Task: estimate the TASK result for a (001) slab of Nb4SnSe8 (niobium tin selenide) [#216] (film thickness 15.8 Å).
Answer: calculated band-gap energy 0.00 eV

Q: What does r²SCAN give for Ruddlesden–Popper Sr3V2O7?
A: The volume is 12.3 Å³/atom.

Task: estimate the PBEsol+DMFT result for an Al(Si) center in TbFe2Si2 (terbium iron silicide) [#139] (on 1 of 10 sublattice sites) (remark: not the ground state).
Answer: long-time d-shell moment in the paramagnet (maximum over sites) 0.431 μB and largest instantaneous d-electron local moment 1.737 μB

Q: What does MACE-MPA-0+D3(BJ) (machine-learned potential) give for ordered K1.75Rb0.25PdSSe [#1]?
A: The formation energy is -0.97 eV per atom.